Compound & Symmetry & Functional & Remark & Formation energy [eV per atom] \\
\hline
As$_2$Cu$_6$O$_6$SSe & R3, no. 146 & GGA-PBEsol & - & -0.3 \\
LiNaSe$_4$SiZn & Pc, no. 7 & PET-OMat-S (machine-learned potential) & - & -0.8 \\
AlAsInSb & P222$_1$, no. 17 & PET-MAD-S 1.6 (machine-learned potential) & - & -0.3 \\
LaPdSiSn$_2$ & I4mm, no. 107 & TM & - & -0.7 \\
Ge2Si & P-62m & GGA-PBEsol & - & 0.3 \\
CsI$_6$Rb$_2$Y & R3, no. 146 & rev-vdW-DF2 & - & -1.8 \\
LiZrNO & Pmmn & GGA-PBEsol & - & -2.2 \\
Ir$_2$Lu & Fd-3m, no. 227 & SevenNet-l3i5 (machine-learned potential) & - & -0.8 \\
HgRb$_2$Se & Fm-3m, no. 225 & WC & - & -0.7 \\
Br$_2$ClHK$_4$ & P2/m, no. 10 & PET-MAD-S 1.6 (machine-learned potential) & - & -1.7 \\
ReVS3Te & P3m1 & rVV10 & - & -0.5 \\
CdB2C2 & Pnnm & SOGGA & - & 0.3 \\
KLiZn3O4 & Cm & GGA-PBEsol & - & -1.5 \\
LuSeF & P-6m2 & r²SCAN & - & -3.0 \\
Ga$_2$PoSe$_4$ & I4/m, no. 87 & DFT-LDA & - & -0.4 \\
MoTaW$_2$ & P2/m, no. 10 & GGA-PBEsol & - & -0.1 \\
PdPtYZr & F-43m, no. 216 & HSE & - & -1.0 \\
OPScSr & Pmc2$_1$, no. 26 & GGA-PBEsol & - & -2.1 \\
S$_5$Se$_5$Sn$_4$Zr & P3m1, no. 156 & DFT-LDA & doubtful: it includes the strain energy of another functional's geometry & -0.6 \\
Ag$_8$ScZr & P4/m, no. 83 & r²SCAN+SOC & - & -0.1 \\
AlNb$_3$SnV$_3$ & R3, no. 146 & optB86b-vdW & - & -0.1 \\
W5MoN6 & P3m1 & GGA-PBEsol & - & -0.2 \\
Cs4NaLi3Se4 & I-42m & r²SCAN & - & -1.4 \\
CsCu$_4$P$_3$ & R-3m, no. 166 & optB86b-vdW & - & -0.1 \\